Relaxed structures from a DFT study of Zr on Al's site next to interstitial N in AlN (P63mc)

They can include metastable forms, forms that only their symmetry keeps from distorting, and reference structures, such as a clean host or a free molecule. Many lattices were held, and may come from another functional. Learned potentials proposed many of the starting structures, and made any amorphous part.

A supercell with the defect (79 Al, 81 N and 1 Zr atoms, charge -2), relaxed in r2SCAN:
161
Lattice="-12.4285 0 0 6.2142 -5.3817 9.9579 -1.5536 13.4542 0" pbc="T T T"
Al -6.228 1.807 0.01
Al -7.743 4.538 0.006
Al -4.7 4.522 0.009
Al -3.13 7.121 0.006
Al -9.164 1.914 0.077
Al -3.288 1.907 0.082
Al -1.561 9.649 0.079
N -7.767 -0.893 1.896
N -4.652 -0.883 1.897
N -1.538 -0.893 1.864
N -6.225 1.806 1.917
N 0 1.777 1.867
N -10.871 4.466 1.891
N -7.759 4.509 1.907
N -4.682 4.5 1.913
N -1.561 4.473 1.901
N -9.32 7.168 1.892
N -6.211 7.19 1.894
N -3.114 7.153 1.91
N 0.005 7.153 1.898
N -10.874 9.859 1.889
N -7.764 9.871 1.888
N -4.651 9.869 1.893
N -10.876 -0.897 1.998
N -9.272 1.829 1.969
N -3.177 1.837 1.977
N -1.549 9.793 1.969
Al -1.573 0.906 2.417
Al -10.871 0.932 2.484
Al -7.757 0.895 2.523
Al -4.684 0.9 2.523
Al -9.308 3.616 2.52
Al -6.225 3.596 2.511
Al -3.124 3.613 2.518
Al -0.003 3.559 2.459
Al -10.875 6.257 2.477
Al -7.758 6.296 2.5
Al -4.673 6.284 2.505
Al -1.551 6.265 2.489
Al -3.123 8.947 2.516
Al 0.019 8.942 2.518
Al -9.317 8.968 2.478
Al -6.207 8.982 2.488
Al -10.86 11.646 2.512
Al -1.58 11.631 2.479
Al -7.757 11.668 2.475
Al -4.638 11.674 2.463
N -9.311 -1.806 4.401
N -6.216 -1.774 4.358
N -3.11 -1.795 4.374
N -0.009 -1.806 4.387
N -7.765 0.895 4.413
N -4.676 0.897 4.415
N -1.56 0.897 4.36
N 1.558 0.909 4.392
N -9.314 3.607 4.409
N -6.224 3.592 4.405
N -3.107 3.6 4.409
N -0.001 3.584 4.374
N -7.76 6.293 4.384
N -4.656 6.275 4.394
N -1.549 6.277 4.386
N 1.541 6.265 4.359
N -9.323 8.971 4.354
N -6.219 8.969 4.376
N -3.122 8.964 4.405
N 0.014 8.963 4.408
Al -7.766 -0.902 4.993
Al -4.662 -0.904 4.981
Al -1.558 -0.897 4.963
Al 1.551 -0.901 4.959
Al -9.32 1.805 4.984
Al -6.222 1.799 5.005
Al -3.105 1.79 4.964
Al -0.009 1.789 4.96
Al -7.769 4.516 5.024
Al -4.667 4.481 4.987
Al -1.546 4.485 4.98
Al 1.55 4.486 4.981
Al -9.336 7.178 4.959
Al -6.208 7.182 5.01
Al -3.1 7.175 4.982
Al 0.007 7.171 4.985
Al -7.778 9.88 4.957
Al -4.682 9.865 5.007
Al -1.555 9.859 4.982
Al 1.576 9.852 5.024
N -6.244 -3.5 6.793
N -9.406 7.154 6.792
N -3.14 -3.595 6.888
N -0.008 -3.588 6.878
N 3.122 -3.596 6.901
N -7.785 -0.88 6.884
N -4.657 -0.89 6.878
N -1.556 -0.897 6.866
N 1.547 -0.897 6.864
N -6.22 1.797 6.896
N -3.102 1.785 6.87
N -0.005 1.793 6.865
N 3.104 1.8 6.881
N -4.65 4.448 6.873
N -7.771 4.516 6.901
N -1.548 4.483 6.88
N 1.546 4.474 6.878
N -6.143 7.138 6.883
N -3.074 7.178 6.869
N -0.011 7.178 6.877
Al -4.606 6.246 7.413
Al -6.226 -1.782 7.457
Al -3.111 -1.81 7.474
Al -0.004 -1.796 7.459
Al 3.101 -1.811 7.478
Al -7.778 0.9 7.478
Al -4.658 0.893 7.467
Al -1.55 0.891 7.458
Al 1.55 0.895 7.455
Al -6.233 3.605 7.483
Al -3.096 3.572 7.464
Al 0.006 3.584 7.468
Al 3.119 3.602 7.481
Al -1.538 6.282 7.475
Al 1.545 6.281 7.455
Al -3.135 8.977 7.468
Al 0.013 8.979 7.476
Al -7.831 6.41 7.582
Al 3.198 8.916 7.618
Al -6.363 8.964 7.576
N -7.806 8.085 8.645
N -4.499 6.182 9.297
N 1.573 6.299 9.348
N -1.516 -4.483 9.376
N 1.483 -4.466 9.375
N -6.231 -1.806 9.351
N -0.011 -1.781 9.371
N -3.045 -1.716 9.372
N 3.04 -1.719 9.378
N -4.644 0.863 9.367
N -1.531 0.926 9.358
N 1.523 0.902 9.357
N 4.657 0.875 9.38
N -6.176 3.51 9.383
N 3.076 3.494 9.379
N -3.075 3.555 9.364
N 0.018 3.607 9.364
N -1.508 6.28 9.373
N 4.364 -4.304 9.524
N -4.433 -4.201 9.454
N 4.557 5.924 9.461
Al -6.266 -3.702 9.837
Zr -6.272 7.212 9.824
Al 3.192 7.276 9.836
Al -4.662 -0.945 9.944
Al -4.63 4.431 9.949
Al -1.535 4.489 9.949
Al 1.59 4.51 9.946
Al 0.042 7.2 9.95
Al 4.649 -0.932 9.952
Al -6.195 1.735 9.957
Al -3.098 1.772 9.953
Al 0.006 1.827 9.954
Al -3.05 7.177 9.951
